First-principles data

compound; symmetry; case; method; remark; result
Al3Ag; #221; (111) slab, 4.7 Å film; RPBE+D3; doubtful; density of states N(E) averaged over approximately E_F ± 0.2 eV 0.676 states/eV per atom
Nb2C; P-3m1; (10-10) surface, 10.9 Å film; DFT-LDA; -; density of states N(E) averaged over approximately E_F ± 0.2 eV 0.720 states/eV per atom
SrCaOsH6; F-43m; -; DFT (PBEsol); -; "VRH shear modulus G 36.13 GPa; Hill Young's modulus E_H 89.68 GPa; highest phonon frequency at q = 0 for the cell used in the calculation 1907 1/cm; ΔH_mix relative to Sr2OsH6 (Fm-3m) and Ca2OsH6 (Fm-3m) 11.15 meV per atom; ν_H 0.241; polycrystalline longitudinal sound velocity 4.431 km s⁻¹"
MgSn2O3; #11; -; DFT (PBE); -; calculated energy band gap 1.19 eV
HfWN2; P-6m2; (11-20) surface, 7.4 Å film; SevenNet-l3i5 (machine-learned potential); -; surface formation energy 1.62 J m⁻²
PbSi2C3; #186; neutral vacancy on the C sublattice (V_C) (next to 4 Si), 36-atom cell; DFT (PBEsol); -; "average outward movement of the atoms coordinating the defect site 0.017 Å; largest host-atom relaxation distance 0.243 Å"
Sn2SiGe3; #8; -; DFT (PBEsol); doubtful; "VRH shear modulus G 37.14 GPa; Hill Young's modulus E_H 92.56 GPa; ν_H 0.246; empirical Vickers hardness estimate 5.608 GPa; polycrystalline longitudinal sound velocity 4.633 km s⁻¹; shear sound speed (polycrystalline) 2.688 km s⁻¹"
CoAl6; #71; (110) slab, 11.3 Å film; DFT (PBE); -; work function φ 4.22 eV
1T-HfSe2; P-3m1; sheet, 1 layer; DFT (PBE); -; VBM depth below vacuum 5.51 eV
PdNiSi2; #31; (010) slab, 10.7 Å film; PET-OMat-S (machine-learned potential); -; surface formation energy 1.45 J m⁻²
YPb2TaO6; #38; (010) slab, 6.2 Å film; DFT (PBE); -; VBM depth below vacuum 5.49 eV
2H-BaCoO3; #194; neutral vacancy on the Co sublattice (V_Co), 30-atom cell; DFT (PBEsol); -; "density of states N(E) averaged over approximately E_F ± 0.4 eV 0.479 states/eV per atom; spin polarisation near the Fermi level -75.44 %; total magnetization of the cell 9 μ_B; largest atomic spin magnetic moment 1.289 μ_B"
ZrSnHf2Si4O16; #71; -; SevenNet-l3i5 (machine-learned potential); -; enthalpy of formation -2.65 eV per atom
GaAlO3; #161; (11-20) slab, 9.8 Å film; DFT (PBE); doubtful: it includes the strain energy of another functional's geometry; surface formation energy 1.57 J m⁻²
Heusler MnCo2Si; Fm-3m; -; DFT (PBE); doubtful; "density of states N(E) averaged over approximately E_F ± 0.2 eV 0.288 states/eV per atom; spin polarisation near the Fermi level 98.51 %"
InGaNSb; #8; ultrathin sheet, 2 layers; r²SCAN+rVV10+SOC; doubtful; work function φ 4.65 eV
Ru; -; thin film exposing the (001) face, about 9 Å thick, with Ir for the outermost Ru; DFT (PBE); -; density of states N(E) averaged over approximately E_F ± 0.2 eV 1.329 states/eV per atom
ordered In0.5Al0.5As0.5Sb0.5; #160; -; r²SCANh; -; "calculated widest gap in the density of states around E_F 0.787 eV; calculated occupied-unoccupied gap 0.787 eV"
Pt2Ni3Cu; -; thin film exposing the (001) face, about 12 Å thick ({101} on the underlying tetragonal axes); RPBE; doubtful; work function φ 5.21 eV
Ga3Nb3N8; P-6; In substituting for Ga, 1 in 6; DFT-LDA; -; "a 8.434 Å; unit cell dimension c 3.290 Å; doped-site bond distance d_avg, averaged over the 4 nearest neighbours 2.096 Å; lattice volume change on a per-atom basis 2.159 %"
B1 InSe; -; -; DFT-LDA; -; V/N 23.9 Å3/atom
Si3Ge2Sn; Imm2; neutral Ge vacancy (next to 2 Ge and 2 Sn), 30-atom cell, from the pure elements; SevenNet-l3i5 (machine-learned potential); -; defect formation enthalpy ΔH_f 1.10 eV
ordered Cd0.5Zn0.5Te; #156; -; PET-MAD-S 1.6 (machine-learned potential); -; V/N 31.8 Å3/atom
fluorite-type NiSi2; -; (111) slab, 18.9 Å film; SevenNet-0 (machine-learned potential); -; surface formation energy 0.77 J m⁻²